r2SCAN meta-GGA predicts that the (001) surface of YNbO4 [P2/c] (10.5 Å film) has an ionization energy of 7.49 eV.
GGA-PBEsol predicts that neutral Ge on the Te site in rhombohedral germanium telluride ((0001)-oriented, in-plane biaxial strain of +1%, supercell size 32 atoms) has a mean outward relaxation of the nearest neighbours around the defect of -0.209 Å and a largest displacement of a host atom of 0.316 Å.
GGA-PBEsol predicts that K2WBr3Cl3 [Fmm2] (remark: doubtful: it includes the strain energy of another functional's geometry) has an E_mix (ref. K2WCl6 and K2WBr6, both Fm-3m) of 3.651 meV per atom.
GGA-PBE gives the (100) VCoSi surface [Pnma, orthorhombic] (film thickness 11.9 Å) a γ_surf of 3.11 J/m2.
GGA-PBEsol predicts that the (001) surface of HfGeO4 [P2/c] (9.9 Å film) has a γ_surf of 1.20 J/m2.
r2SCAN meta-GGA gives Sc4AlN5 [Immm, orthorhombic] a calculated largest energy gap near the Fermi level of 0.623 eV and a calculated energy of the lowest unoccupied state relative to the highest occupied state of 0.623 eV.
PBE+D3 gives CuAgZn4In2Se8 [Amm2, orthorhombic] an effective mass of electrons of 0.04 m₀.
GFN1-xTB (tight binding) gives Co8GeSi7 [R3, rhombohedral] a Voigt–Reuss–Hill shear modulus of 72.76 GPa, a VRH Young's modulus of 193.8 GPa, a second-order elastic constant C11 of 287.2 GPa, a second-order elastic constant C12 of 142.7 GPa, a second-order elastic constant C13 of 148.5 GPa and a second-order elastic constant C33 of 271.2 GPa.
GGA-PBEsol predicts that SrCaZnN2 [Cmcm, orthorhombic] has a polycrystalline transverse sound velocity of 3.085 km/s and a Debye temperature from elastic constants of 396.1 K.
GGA-PBE predicts that the (001) NaBiO2 surface [C2/c, monoclinic] (film thickness 7.2 Å) has an average nearest-neighbor distance ⟨dNN⟩ of 2.215 Å, a distance between the top and bottom atomic planes of the slab of 4.898 Å and a smallest interatomic separation of 2.055 Å.
GGA-PBEsol gives FeMoSi2 [P21, monoclinic] a length of lattice vector a of 4.650 Å, a b-axis length of 4.621 Å, a lattice parameter c of 4.680 Å, a density of 6.870 g cm⁻³, an average nearest-neighbor distance ⟨dNN⟩ of 2.327 Å and a ∠(a, c) of the conventional cell of 91.14 deg.
SCAN gives a two-dimensional (2D) nanosheet of HfPt2S6 [P-31m, trigonal] (2-layer) an effective mass of electrons of 0.93 m₀.
HSE06 hybrid DFT predicts that the (110) zinc blende aluminum arsenide surface [F-43m, cubic] (film thickness 22.3 Å) has an electron affinity (EA) of 4.09 eV. As measured, AlAs (F-43m) has an electron affinity of 3.5 eV (approximate value).
GGA-PBEsol gives a film with its surfaces parallel to the (001) planes of zirconium germanate (~11 Å thick) a calculated direct band gap of 3.638 eV.
GGA-PBE predicts that the (010) NbW4 surface [Fmmm, orthorhombic] (film thickness 9.0 Å) (remark: doubtful: it includes the strain energy of another functional's geometry) has a γ_surf of 3.21 J/m2.
GGA-PBEsol gives Rb3B2Ta3O12 [P-62m, hexagonal] an E_form of -2.66 eV per atom.